{"compound": "hydrogenated amorphous SiCN with 21 atomic percent hydrogen (simulated as Si46N32C26H28)", "system": "one CO molecule", "method": "rev-vdW-DF2 on r²SCAN+rVV10 geometries", "remark": "not checked against measurements; the glass is a bond-switching model; for the intact gas, which may also react with the glass; may be too low, as a cell with no path isn't counted; in some cells the gas reacts beyond the saddle", "median permeation activation energy E_P (3 cells, maximum along the most favorable pathway through the glass, measured from the free gas) [eV]": 1.51}
{"compound": "amorphous SiBCN (hydrogen content 8 at.%, cell composition Si28B24N54C8H10)", "system": "one N2 molecule, at the limiting aperture of a single model cell, centered 1.69 Å from the closest atom of the undeformed glass, with a nearest contact of 1.77 Å from diffusant N to network H", "method": "r²SCAN+rVV10", "remark": "not checked against measurements; the glass is a bond-switching model; for the intact gas, which may also react with the glass; what the saddle joins is unconfirmed; the top is approximate, as no saddle converged", "activation energy of permeability (peak of the lowest-barrier path across the glass, gas-phase reference) [eV]": 0.66, "E_a for diffusion (highest transition state on the easiest route through the glass vs. the most stable site) [eV]": 1.01, "zero-point contribution to the permeation barrier [eV]": 0.05}
{"compound": "P-doped amorphous SiO2 (PSG) with eight Si atoms for every P atom (simulation cell Si32P4O74)", "system": "one Cl2 molecule, at the limiting aperture of a single model cell, centered 2.1 Å from the closest atom of the undeformed glass, with a nearest contact of 2.73 Å from diffusant Cl to network O", "method": "rev-vdW-DF2 on r²SCAN+rVV10 geometries", "remark": "not checked against measurements; the glass is a bond-switching model; what the saddle joins is unconfirmed; the top is approximate, as no saddle converged", "activation energy of permeability (peak of the lowest-barrier path across the glass, gas-phase reference) [eV]": 1.27, "E_a for diffusion (highest transition state on the easiest route through the glass vs. the most stable site) [eV]": 1.69}
{"compound": "amorphous fluorinated silicon oxide (SiOF) with 7 at.% fluorine (simulation cell Si36F8O68)", "system": "one Ne atom, bottleneck site of one supercell, within a ring formed by 8 Si and 8 O atoms, centred 1.78 Å from the closest atom of the undistorted network, shortest contact Ne···F = 2.37 Å", "method": "PBE0-D3(BJ) on r²SCAN+rVV10 geometries", "remark": "not checked against measurements; the glass is a bond-switching model; the top is approximate, as no saddle converged", "activation energy of permeability (peak of the lowest-barrier path across the glass, gas-phase reference) [eV]": 0.48, "E_a for diffusion (highest transition state on the easiest route through the glass vs. the most stable site) [eV]": 0.57}
{"compound": "amorphous Si3N4", "system": "one He atom, at one cell's bottleneck, in a ring of 4 Si and 4 N atoms, centred 1.39 Å from the nearest atom of the undisturbed glass, closest contact He to N 2.04 Å", "method": "r²SCAN+rVV10", "remark": "not checked against measurements; a learned potential made the glass", "activation energy of permeability (peak of the lowest-barrier path across the glass, gas-phase reference) [eV]": 2.21, "E_a for diffusion (highest transition state on the easiest route through the glass vs. the most stable site) [eV]": 2.10, "zero-point contribution to the permeation barrier [eV]": 0.09}
{"compound": "B/P co-doped amorphous silica (3 B and 2 P per 14 Si, Si28B6P4O75 supercell)", "system": "one CH4 molecule, at the bottleneck window of one cell, a ring made up of 7 Si, 1 B, 3 P and 11 O, centered 2.22 Å from the nearest atom of the guest-free glass, shortest contact r(H···O) = 2.15 Å", "method": "r²SCAN+rVV10", "remark": "not checked against measurements; the glass is a bond-switching model", "activation energy of permeability (peak of the lowest-barrier path across the glass, gas-phase reference) [eV]": 0.89, "E_a for diffusion (highest transition state on the easiest route through the glass vs. the most stable site) [eV]": 1.21, "zero-point contribution to the permeation barrier [eV]": 0.12}
{"compound": "porous organosilicate glass (SiCOH) with two methyl groups to three Si (modelled as Si27C18O45H54)", "system": "one Xe atom, at one cell's bottleneck, centred 2.45 Å from the nearest atom of the undisturbed glass, closest contact Xe to H 2.88 Å", "method": "PBE0-D3(BJ) on r²SCAN+rVV10 geometries", "remark": "not checked against measurements; the glass is a bond-switching model; the top is approximate, as no saddle converged", "activation energy of permeability (peak of the lowest-barrier path across the glass, gas-phase reference) [eV]": -0.12, "E_a for diffusion (highest transition state on the easiest route through the glass vs. the most stable site) [eV]": 0.24}
{"compound": "bridged organosilica glass (SiCOH) with 25% CH2 and 75% O bridges (simulated as Si32C16O48H32)", "system": "one triplet O2 molecule, at the limiting aperture of a single model cell, centered 1.78 Å from the closest atom of the undeformed glass, with a nearest contact of 2.22 Å from diffusant O to network H", "method": "PBE0-D3(BJ) on r²SCAN+rVV10 geometries", "remark": "not checked against measurements; the glass is a bond-switching model; the search can miss sites where the gas takes an electron or reacts", "activation energy of permeability (peak of the lowest-barrier path across the glass, gas-phase reference) [eV]": 0.14, "E_a for diffusion (highest transition state on the easiest route through the glass vs. the most stable site) [eV]": 0.33}
{"compound": "low-density a-SiO2", "system": "one Ar atom, closest guest–host pair Ar···O at 2.93 Å, in one cell's bottleneck, bounded by a ring of 9 Si plus 9 O and centred 2.78 Å from the nearest atom of the glass without the guest", "method": "PBE0-D3(BJ) on r²SCAN+rVV10 geometries", "remark": "not checked against measurements; the glass is a bond-switching model", "activation energy of permeability (peak of the lowest-barrier path across the glass, gas-phase reference) [eV]": 0.02, "E_a for diffusion (highest transition state on the easiest route through the glass vs. the most stable site) [eV]": 0.25}
{"compound": "hydrogenated amorphous silicon carbide (a-SiC:H, 42 at.% H, Si40C44H60 cell)", "system": "one Ar atom", "method": "r²SCAN+rVV10", "remark": "not checked against measurements; the glass is a bond-switching model; in some cells the top is approximate, as no saddle converged", "median permeation activation energy E_P (5 cells, maximum along the most favorable pathway through the glass, measured from the free gas) [eV]": 2.21, "ZPVE-corrected permeation energy barrier (top of the easiest percolation path through the glass, free gas taken as zero, median over 5 cells) [eV]": 2.24, "median diffusion activation energy E_D (5 cells, maximum along the most favourable pathway through the glass, measured from the most stable site) [eV]": 2.04, "activation energy for diffusion with ZPE correction (peak of the most favourable route through the glass, measured from the lowest-energy site, median across 5 cells) [eV]": 2.04}
{"compound": "HfSiO4 glass", "system": "one Ne atom, bottleneck geometry for a single cell: centre to nearest atom of the empty glass 2.01 Å, ring composition 3 Hf, 2 Si and 5 O, shortest guest–glass separation Ne···O 2.39 Å", "method": "rev-vdW-DF2 on r²SCAN+rVV10 geometries", "remark": "not checked against measurements; a learned potential made the glass", "activation energy of permeability (peak of the lowest-barrier path across the glass, gas-phase reference) [eV]": 0.94, "E_a for diffusion (highest transition state on the easiest route through the glass vs. the most stable site) [eV]": 0.98}
{"compound": "a-SiO2 (1 OH per 6 Si, Si36O75H6 supercell)", "system": "one Ar atom, closest guest–host pair Ar···O at 2.77 Å, in one cell's bottleneck, bounded by a ring of 12 Si plus 12 O and centred 2.28 Å from the nearest atom of the glass without the guest", "method": "rev-vdW-DF2 on r²SCAN+rVV10 geometries", "remark": "not checked against measurements; the glass is a bond-switching model", "activation energy of permeability (peak of the lowest-barrier path across the glass, gas-phase reference) [eV]": 0.49, "E_a for diffusion (highest transition state on the easiest route through the glass vs. the most stable site) [eV]": 0.77}
{"compound": "amorphous SiOCN (hydrogen content 11 at.%, cell composition Si40O40N18C10H14)", "system": "one CO molecule, at one cell's bottleneck, in a ring of 9 Si, 3 C, 3 N and 3 O atoms, centred 2.23 Å from the nearest atom of the undisturbed glass, closest contact O to H 2.38 Å", "method": "rev-vdW-DF2 on r²SCAN+rVV10 geometries", "remark": "not checked against measurements; the glass is a bond-switching model; for the intact gas, which may also react with the glass; the barrier is only a lower bound for its path", "activation energy of permeability (peak of the lowest-barrier path across the glass, gas-phase reference) [eV]": 0.85, "E_a for diffusion (highest transition state on the easiest route through the glass vs. the most stable site) [eV]": 1.19}
{"compound": "organosilicate glass (SiCOH) with CH3/Si = 1/3 (Si30C10O55H30 model)", "system": "one H2 molecule, at the bottleneck of one simulation cell, centered 2.11 Å from the nearest atom of the unperturbed glass, shortest guest–host contact H···H 2.25 Å", "method": "r²SCAN on r²SCAN+rVV10 geometries", "remark": "not checked against measurements; the glass is a bond-switching model; the top is approximate, as no saddle converged", "activation energy of permeability (peak of the lowest-barrier path across the glass, gas-phase reference) [eV]": 0.24, "E_a for diffusion (highest transition state on the easiest route through the glass vs. the most stable site) [eV]": 0.27}
{"compound": "Al2O3 glass", "system": "one H2 molecule, bottleneck in one glass cell, ring composition 4 Al + 4 O, center-to-nearest-atom distance 1.73 Å in the unperturbed host, shortest contact r(H···Al) = 1.83 Å", "method": "rev-vdW-DF2 on r²SCAN+rVV10 geometries", "remark": "not checked against measurements; a learned potential made the glass", "activation energy of permeability (peak of the lowest-barrier path across the glass, gas-phase reference) [eV]": 2.29, "E_a for diffusion (highest transition state on the easiest route through the glass vs. the most stable site) [eV]": 2.14}
{"compound": "amorphous Al2SiO5", "system": "one H2O molecule, at one cell's bottleneck, in a ring of 3 Al, 4 Si and 7 O atoms, centred 1.45 Å from the nearest atom of the undisturbed glass, closest contact H to O 1.71 Å", "method": "PBE0-D3(BJ) on r²SCAN+rVV10 geometries", "remark": "not checked against measurements; a learned potential made the glass; for the intact gas, which may also react with the glass", "activation energy of permeability (peak of the lowest-barrier path across the glass, gas-phase reference) [eV]": 1.09, "E_a for diffusion (highest transition state on the easiest route through the glass vs. the most stable site) [eV]": 2.01}
{"compound": "Si4O5N2 glass", "system": "one CH4 molecule, bottleneck of a single cell, ring of 9 Si + 2 N + 7 O, center 1.94 Å from nearest unperturbed host atom, min. contact H–N 2.05 Å", "method": "r²SCAN+rVV10", "remark": "not checked against measurements; a learned potential made the glass", "activation energy of permeability (peak of the lowest-barrier path across the glass, gas-phase reference) [eV]": 2.86, "E_a for diffusion (highest transition state on the easiest route through the glass vs. the most stable site) [eV]": 2.77, "zero-point contribution to the permeation barrier [eV]": 0.19}
{"compound": "TiSi2O6 glass", "system": "one H2 molecule, bottleneck geometry for a single cell: centre to nearest atom of the empty glass 1.78 Å, ring composition 1 Ti, 7 Si and 8 O, shortest guest–glass separation H···O 2.24 Å", "method": "r²SCAN on r²SCAN+rVV10 geometries", "remark": "not checked against measurements; a learned potential made the glass", "activation energy of permeability (peak of the lowest-barrier path across the glass, gas-phase reference) [eV]": 0.43, "E_a for diffusion (highest transition state on the easiest route through the glass vs. the most stable site) [eV]": 0.49}
{"compound": "AlN glass", "system": "one Ar atom, bottleneck in one glass cell, ring composition 5 Al + 5 N, center-to-nearest-atom distance 1.44 Å in the unperturbed host, shortest contact r(Ar···Al) = 2.21 Å", "method": "r²SCAN on r²SCAN+rVV10 geometries", "remark": "not checked against measurements; a learned potential made the glass; bonds of the glass change; a lower path may be missing", "activation energy of permeability (peak of the lowest-barrier path across the glass, gas-phase reference) [eV]": 8.37, "E_a for diffusion (highest transition state on the easiest route through the glass vs. the most stable site) [eV]": 5.18}
{"compound": "Si44N62H26 supercell representing amorphous SiN:H with 20 at% H", "system": "one He atom, bottleneck site of one supercell, within a ring formed by 8 Si and 8 N atoms, centred 1.79 Å from the closest atom of the undistorted network, shortest contact He···H = 1.99 Å", "method": "PBE0-D3(BJ) on r²SCAN+rVV10 geometries", "remark": "not checked against measurements; the glass is a bond-switching model", "activation energy of permeability (peak of the lowest-barrier path across the glass, gas-phase reference) [eV]": 0.65, "E_a for diffusion (highest transition state on the easiest route through the glass vs. the most stable site) [eV]": 0.61}
{"compound": "amorphous Al3O3N", "system": "one Ar atom, at one cell's bottleneck, in a ring of 6 Al, 2 N and 4 O atoms, centred 0.66 Å from the nearest atom of the undisturbed glass, closest contact Ar to Al 2.27 Å", "method": "r²SCAN+rVV10", "remark": "not checked against measurements; a learned potential made the glass; bonds of the glass change", "activation energy of permeability (peak of the lowest-barrier path across the glass, gas-phase reference) [eV]": 5.60, "E_a for diffusion (highest transition state on the easiest route through the glass vs. the most stable site) [eV]": 3.37, "zero-point contribution to the permeation barrier [eV]": 0.04}
{"compound": "hydrogen-containing amorphous carbon (36 at.% H, cell formula C96H54)", "system": "one H2 molecule, bottleneck site of one cell, centred 1.64 Å from the nearest atom of the original gas-free glass, encircled by 23 C ring atoms, nearest contact hydrogen to hydrogen at 1.73 Å", "method": "r²SCAN on r²SCAN+rVV10 geometries", "remark": "the same calculation in r2SCAN+rVV10 missed its lab check on average over such films; the glass is a bond-switching model", "activation energy of permeability (peak of the lowest-barrier path across the glass, gas-phase reference) [eV]": 0.82, "E_a for diffusion (highest transition state on the easiest route through the glass vs. the most stable site) [eV]": 0.76}
{"compound": "HfO2 glass", "system": "one H2 molecule", "method": "r²SCAN+rVV10", "remark": "not checked against measurements; a learned potential made the glass; for the intact gas, which may also react with the glass; in some cells the gas reacts beyond the saddle, or a lower path may be missing", "median permeation activation energy E_P (5 cells, maximum along the most favorable pathway through the glass, measured from the free gas) [eV]": 1.94, "ZPVE-corrected permeation energy barrier (top of the easiest percolation path through the glass, free gas taken as zero, median over 5 cells) [eV]": 2.16, "median diffusion activation energy E_D (5 cells, maximum along the most favourable pathway through the glass, measured from the most stable site) [eV]": 1.83, "activation energy for diffusion with ZPE correction (peak of the most favourable route through the glass, measured from the lowest-energy site, median across 5 cells) [eV]": 1.87}
{"compound": "amorphous Si2N2O", "system": "one He atom, at one cell's bottleneck, in a ring of 5 Si, 4 N and 1 O atoms, centred 2.1 Å from the nearest atom of the undisturbed glass, closest contact He to N 2.23 Å", "method": "r²SCAN on r²SCAN+rVV10 geometries", "remark": "not checked against measurements; a learned potential made the glass", "activation energy of permeability (peak of the lowest-barrier path across the glass, gas-phase reference) [eV]": 0.95, "E_a for diffusion (highest transition state on the easiest route through the glass vs. the most stable site) [eV]": 0.87}